formula	symmetry	case	theory	result
ScSbSeSTe	-	ultrathin sheet	PBE	direction-averaged hole mass mh (harmonic mean) 0.226 mₑ
Mo5W3N8	P-3m1	(0001) in-plane biaxial strain of -3%	r2SCAN	density of states N(E) averaged over approximately EF ± 0.4 eV 0.346 states/eV per atom; mean in-plane normal stress in the tension-positive convention -26.72 GPa
Zr6CN3	R3	+0.75% uniaxial strain along [0001]	PBE	density of states N(E) averaged over approximately EF ± 0.2 eV 0.625 states/eV per atom; strain energy 0.702 meV/atom; uniaxial stress (tension positive) 2.176 GPa
GaCuSiO4	Cc	(001) in-plane biaxial strain of -0.5%	r2SCAN	longest Si bond length in the first coordination shell 1.688 Å; strain along the (001) plane normal 0.329 %